Simulation summary

Cu atom inserted into amorphous InGaZnO4, charge +1, mean over cells by r2SCAN+rVV10 on r2SCAN geometries (remark: not checked against measurements; a learned potential made the glass; a lower path may be missing) → barrier to migrate 10 Å from its lowest site 1.85 eV